| Formula | Space group | System | Method | Result |
|---|---|---|---|---|
| Ca2IrRhZn4 | Amm2, no. 38 | - | OFR2 | average DOS within approximately ±0.4 eV of the Fermi level 0.436 states/eV per atom |
| CaMnFeGe2 | I-4m2, no. 119 | neutral germanium-on-iron antisite, periodic cell with 25 atoms | r²SCAN | average DOS within approximately ±0.4 eV of the Fermi level 0.537 states/eV per atom; DOS spin polarization near EF -16.93 %; total spin moment per cell 26.7 μ_B; highest spin moment of any atom 3.591 μ_B |
| Mg3Cu8In | Cm, no. 8 | lithium dopant on a copper site (site 1 of 4), substituted fraction x = 1/24 | HISS | average DOS within approximately ±0.4 eV of the Fermi level 0.316 states/eV per atom |
| Hf4CrN5 | R-3m, no. 166 | neutral nitrogen monovacancy (site 1 of 3), periodic cell with 40 atoms | r²SCAN | average DOS within approximately ±0.4 eV of the Fermi level 0.278 states/eV per atom; DOS spin polarization near EF -14.32 %; total spin moment per cell 8.827 μ_B; highest spin moment of any atom 2.266 μ_B |